Q: What does MACE-MPA-0 (machine-learned potential) give for 3C-SiC?
A: The structural energy difference relative to the R3m form is -1.40 meV atom⁻¹.